DFT results

NaRuO4 [I41/a] was studied in HSE, where its cell volume per atom equals 14 Å^3/atom.
Within r²SCAN, Ir3AuSn4 [Pmn21] is found to have a cell volume per atom of 20 Å^3/atom.
Within r²SCAN, TiGa2Ge [I4/mmm] is found to have a cell volume per atom of 16 Å^3/atom.
ThMnSi [Pnma] was studied in r²SCAN, where its cell volume per atom equals 21 Å^3/atom.